DFT results

Ge4SnSeTe4 in P4mm was studied in rev-vdW-DF2, where its energy of formation equals 0.08 eV per atom.